Simulation summary

monoclinic Ta3SeS3 in Cm by MACE-MPA-0 (machine-learned potential) (remark: doubtful: the cell and its end members may not have kept one structure) -> energy of mixing from Ta3S4 and Ta3Se4 in the C2/m structure 1.177 meV/atom